Computed values

| compound | method | shortest bond from adsorbate C to surface Ru [Å] | longest C-C bond length within the adsorbate [Å] |
|---|---|---|---|
| cyclic adsorbate cyclo[CCCHCHCHCH] on a Ru(10-15) slab | rev-vdW-DF2 | 2.05 | 1.45 |